At the ωB97M-V/C-PCM//B3LYP-D4 level, the aqueous reaction H2O + Sn(OH)(OSnOH) → Sn(OH)2 + Sn(OH)2 (1 M undissociated species in pure water, implicit solvent only) (remark: checked against only a few measurements) shows a reaction free energy at 25 °C of 2.7 kJ mol⁻¹.

At the r2SCAN+rVV10 + harmonic transition-state theory on rescaled r2SCAN geometries and vibrations level, S_i diffusion in Pt (platinum) (Fm-3m, #225) (exposed to H2S and H2 at 1 bar each, extrapolated from infinite dilution, ignoring compound formation) (remark: not checked against measurements; run without spin, though r2SCAN would give the crystal moments; the small cell strains the interstitial, raising its energy; the small cell strains the saddle, raising its energy) shows a log₁₀[Φ/(atoms m⁻¹ s⁻¹)] at 100 °C of -28.4, a log₁₀[Φ/(atoms m⁻¹ s⁻¹)] at 400 °C of -7.0 and a log₁₀[Φ/(atoms m⁻¹ s⁻¹)] at 800 °C of 3.1.